HSE06 ΔSCF on r²SCAN+rVV10 geometries run on OH-terminated bixbyite In2O3(111) with a bridging OH density of 3.4 nm⁻², Ti atom (in C6H18N3Ti; bonded to 3 N, and to O of the surface) of the adsorbed product of the step O-H* + Ti(NMe2)4 → O-Ti(NMe2)3* + HNMe2, coverage 0.56 per nm² (remark: its lab check passed, but had no case like this; its calibration, in a metal, may not carry over; the product may have lower forms; less sure for a transition metal in a compound) finished: Ti 2p3/2 BE (vs. E_vac of the adsorbate-free surface, one-point calibration to experiment) = 460.46 eV
rev-vdW-DF2 run on BHOC(CH3)(CHC(CH3)(O))(ads) → BOC(CH3)(CHC(CH3)(O))(ads) + H(ads) on Rh(100) finished: stretched B-H bond length in the TS geometry (bond breaking) = 1.67 Å, modulus of the imaginary harmonic frequency of the transition structure on a rigid slab = 259 1/cm, net Bader charge of the adsorbate at the transition state = -0.40 e, ZPVE correction to the forward barrier height = -0.03 eV
ωB97M(2) with measured sublimation enthalpies run on reaction WOCl4(g) + CH3OH(g) → W(s) + CO(g) + 1/2 O2(g) + 4 HCl(g) (remark: the same calculation in ωB97M-V missed its lab check) finished: ΔH(298 K) of reaction = 4.43 eV
LAK on r²SCAN geometries run on amorphous indium gallium zinc oxide with an atomic ratio of In:Ga:Zn = 1:4:1, In atom (with a share of the trapped electrons; neighbours O at 2.21, 2.22, 2.24 and 2.29 Å; nearest metal Ga at 2.71 Å; 1.19 Å from the defect) at an O vacancy (charge 0; the missing O was bonded to 1 In and 2 Ga; nearest metals In at 1.2 Å, Ga at 1.6 Å, Ga at 3.2 Å, Ga at 3.3 Å and Ga at 3.4 Å) (remark: such values missed their lab check, which had only other elements; a learned potential made the glass; includes a lasting rearrangement of the glass; the sign means little, as η is near 1) finished: ¹¹⁵In NQCC (C_Q) = -305 MHz, quadrupolar asymmetry parameter η_Q = 0.85
r2SCAN run on non-crystalline In-Ga oxide of metal composition In:Ga = 2:1, O atom (bonded to 2 In and 1 Ga; 3.77 Å from the defect) at an O vacancy holding two H (charge +2; as one H on metal and a hydroxyl; the missing O was bonded to 2 In and 2 Ga; nearest metals Ga at 1.8 Å, Ga at 1.9 Å, In at 2.7 Å, In at 3.2 Å and Ga at 3.5 Å) (remark: not checked against measurements; a learned potential made the glass; includes a lasting rearrangement of the glass; without the cell's charged background, about 0.2 eV higher per unit of positive charge; with the core hole its sign may differ) finished: initial-state ΔBE(O 1s) vs. the O mean in the defect-free film = 0.60 eV, O 1s binding energy shift in the initial-state approximation, relative to the same atom without the defect = 0.22 eV
HSE06 ΔSCF on r²SCAN+rVV10 geometries run on fluorinated wurtzite ZnO(10-10), with 11.9 F per nm², O atom (in C5H7O2; bonded to C, and to Zn of the surface; accepting an H bond from O) of reacted acetylacetone (enol) (split into C5H7O2 (on Zn) and H (on O)), coverage 0.75 per nm² (remark: its lab check passed, but had no case like this; the surface is metastable, as it has a lower form; other products may be lower) finished: O 1s BE (vs. E_vac of the adsorbate-free surface, one-point calibration to experiment) = 538.02 eV, binding energy offset of the oxygen 1s photoemission peak from the substrate's own peak = 0.78 eV
rev-vdW-DF2 run on C2H4* → CH2CH* + H* on the Al-terminated NiAl(100) surface (remark: this method missed its lab check) finished: E_a from the adsorbed reactant = 1.31 eV, transition-state energy referenced to the vapor-phase reactant = -0.49 eV
r²SCAN ΔSCF run on non-crystalline Ga-Zn oxide of metal composition Ga:Zn = 1:1, Zn atom (neighbours O at 1.92, 2.03 and 2.07 Å; H at 1.60 Å; nearest metal Zn at 2.56 Å; 1.6 Å from the defect) at interstitial H (charge -1; as H on metal; nearest metals Zn at 1.6 Å, Zn at 1.8 Å, Ga at 2.9 Å, Zn at 3.2 Å and Zn at 3.3 Å) (remark: not checked against measurements; a learned potential made the glass; usually not the lowest form at this charge; without the cell's charged background, about 0.2 eV higher per unit of positive charge) finished: zinc 2p core-level binding energy minus its mean value in the film without defects = 0.02 eV
rev-vdW-DF2 run on pristine m-HfO2(-111) surface, band of the rock of CH3 bonded to Si (mixed with the antisymmetric Si-C stretch of CH3 bonded to Si; the 3rd highest in wavenumber of 3 such; one mode per cell) at the reacting site after the step SiMe2(NMe2)2 → SiMe2(NMe2)* + NMe2*, 1.3 nm² cell (remark: such values missed their lab check in r2SCAN+rVV10; the product may have lower forms) finished: harm. freq. = 668 1/cm
PBEsol on HSE06 geometries run on rutile SnO2 [P42/mnm], substitutional Cd on the Sn site, charge -1, spin 1/2, about C2h symmetry, nucleus: O with 2 Sn at 2.01 Å and 1 Cd at 2.16 Å, 3.05 Å from the atom with the most spin, mean of 2 alike finished: ¹⁷O isotropic hyperfine coupling constant = -14.2 MHz, ¹⁷O anisotropic hfi parameter (A∥ − a)/2 = -11.4 MHz, ¹⁷O C_Q = 6.67 MHz, spin density integrated over the atom's Voronoi cell = 0.072 electrons
ωB97M-V//ωB97X-D3(BJ) run on gas-phase dissociation SiCpF2⁻ → SiF2⁻ + Cp (remark: not checked against measurements) finished: dissociation energy at 0 K = 2.98 eV
r2SCAN run on Sr interstitial in a-HfO2, charge +2, mean over cells (remark: not checked against measurements; a learned potential made the glass; a lower path may be missing; a saddle is unconfirmed; the glass settles at the lowest site, which raises the barrier) finished: migration energy barrier to a distance of 10 Å, referenced to the lowest site = 6.25 eV
HSE06 run on F_i in amorphous InGaZnO4, mean over 3 sites with 2 In + 1 Zn around the defect's anion (remark: a learned potential made the glass; not checked against measurements; a lower hop is often missed; one hop doesn't show how mobile it is) finished: minimum migration barrier for a single F hop in the -1 charge state = 1.00 eV
HISS run on anatase TiO2 [I41/amd], Sc on Ti's site, net spin 0 μB at charge +1 and 1 μB at charge 0 (remark: the same atoms are lower as another defect; the spin is unsure; may be a broken-symmetry spin state; such values missed their lab check) finished: relaxation energy in charge state +1, from the equilibrium geometry of charge state 0 = 1.51 eV, Huang–Rhys factor in charge state +1, starting from the geometry of charge state 0 = 34, effective phonon energy ħΩ in charge state +1, along the +1/0 configuration coordinate = 41 meV, relaxation energy in charge state 0, from the equilibrium geometry of charge state +1 = 1.65 eV, Huang–Rhys factor in charge state 0, starting from the geometry of charge state +1 = 34, effective phonon energy ħΩ in charge state 0, along the +1/0 configuration coordinate = 44 meV
HSE06 on r²SCAN+rVV10 geometries run on Zn/Hf co-substituted wurtzite Al0.75Sc0.25N with cation-site fractions of 8.33% Zn and 8.33% Hf, stress-free, one quasi-random Al28Sc12Hf4Zn4N48 cell, uniform polarization reversal through the layered hexagonal structure (remark: not checked against measurements) finished: polarization switching barrier = 75.9 meV per formula unit
r²SCAN+rVV10//rev-vdW-DF2 run on surface reaction (CH3)3CNH2(ad) → CH3C(CH2)(CH3)NH2(ad) + H(ad) on ethylbenzene-modified Mo(110) (1.7 molecules nm⁻²), 1.75 nm² cell, PhEt: ethylbenzene (remark: the same calculation in rev-vdW-DF2 missed its lab check on clean surfaces' barriers; the layer rearranges into a higher form than its reference, and a lower one may exist; the search may have missed a lower arrangement of the layer; the clean surface's cell may differ in width) finished: coverage-induced shift of the transition-state energy from its clean-surface value, both relative to the gas phase = 0.50 eV